Calculated properties

NiAg2Cu2Ir2 [P1], P1 order with 46% unlike pairs | r2SCAN+rVV10 | near-Fermi-level density of states (DOS, window half-width ≈ 0.4 eV) 0.808 states/eV per atom
Se2SnTe2Zr [P-3m1, #164] | hybrid DFT (HSE06) | near-Fermi-level density of states (DOS, window half-width ≈ 0.4 eV) 0.112 states/eV per atom
NbSeTe3W [P3m1, #156], +2.25% shear strain between [1-100] and [11-20] | rev-vdW-DF2 | near-Fermi-level density of states (DOS, window half-width ≈ 0.4 eV) 0.510 states/eV per atom | E(ε) − E(0) 0.941 meV/atom | shear stress 0.611 GPa
Mn3FeRu12 [Im-3m] | DFT (PBEsol) | near-Fermi-level density of states (DOS, window half-width ≈ 0.4 eV) 1.050 states/eV per atom | spin polarisation of the electronic states near the Fermi level 2.04 %
ordered TaSnS3.5Se0.5 [P3m1, #156], at 2 GPa | TM | near-Fermi-level density of states (DOS, window half-width ≈ 0.4 eV) 0.295 states/eV per atom
CdHg7Te8 [C2/m] | v2-sregTM | near-Fermi-level density of states (DOS, window half-width ≈ 0.4 eV) 0.483 states/eV per atom
MnIr3 [I4/mmm], spins up-up-down | hybrid DFT (HSE06) | near-Fermi-level density of states (DOS, window half-width ≈ 0.4 eV) 0.519 states/eV per atom | spin polarisation of the electronic states near the Fermi level 6.62 % | maximum spin magnetic moment on a single atom 3.936 μB
CN2V2W [I4/mmm, #139] | hybrid DFT (HSE06) | near-Fermi-level density of states (DOS, window half-width ≈ 0.4 eV) 0.603 states/eV per atom